DFT-r2SCAN run on Co2Sb3 [R-3c, rhombohedral] finished: site moments (Co) = 0.37 μB
r2SCAN+rVV10 run on NiInTe2 [I-42d] finished: site moments (Ni) = 0.47 μB
DFT-r2SCAN run on FeCo2Zn [P4/mmm, tetragonal] finished: site moments (Fe) = 3.02 μB, site moments (Co) = 1.79 μB, site moments (Zn) = -0.07 μB
DFT-r2SCAN run on Fe2RhPt6 [C2/m, monoclinic] finished: site moments (Fe) = 3.47 μB, site moments (Rh) = 0.99 μB
DFT-r2SCAN run on Na3LaPu2S6 [C2/m] finished: site moments (Pu) = 4.74 μB
r2SCAN+rVV10 run on C2H12F6N2O6P2U2 [P-1] finished: site moments (U) = 1.65 μB
r2SCAN+U run on AlCr2VO6 [R3, rhombohedral] finished: site moments (V) = 1.51 μB
r2SCAN+U run on ZnMnSnF6 [P-31c, trigonal] finished: site moments (Mn) = 4.27 μB
r2SCAN+U run on KCrH2F6 [C2/c, monoclinic] finished: site moments (Cr) = 2.38 μB
r2SCAN+U+rVV10 run on Fe2CrCl8 [Cm, monoclinic] finished: site moments (Cr) = -2.73 μB
DFT-r2SCAN run on CeUZn2Sb2O2 [P4mm, tetragonal] finished: site moments (Ce) = 0.99 μB, site moments (U) = 2.22 μB, site moments (O) = -0.03 μB
r2SCAN+U+rVV10 run on TlAg2VCl6 [P1, triclinic] finished: site moments (V) = 1.77 μB